DFT results

When GaBiLa$_2$Br$_3$ [P4/mmm] is calculated with PET-OMAD-S (machine-learned potential) (remark: doubtful: the cell and its end members may not have kept one structure), the energy of mixing from La3GaBr3 and Bi3GaBr3 in the Pm-3m structure is -0.083 meV/atom. We ran PET-OMAD-S (machine-learned potential) on GaBi$_2$LaBr$_3$ [P4/mmm] (remark: doubtful: the cell and its end members may not have kept one structure) and found that its energy of mixing from La3GaBr3 and Bi3GaBr3 in the Pm-3m structure is -9.953 meV/atom.